DFT results

Task: estimate the DFT (PBEsol) result for the (001) FeB-type titanium monosilicide surface (5.0 Å thick film).
Answer: E_surf 2.65 J m-2